DFT results

At the DFT (r2SCAN) level, monoclinic IrSb2 in P21/c shows a pressure derivative of the band gap of 23.4 meV/GPa, a computed band-gap deformation potential dE_g/d ln V of -2.98 eV, a computed direct-gap volume deformation potential aV of -2.63 eV and a bulk modulus (K) of 128 GPa.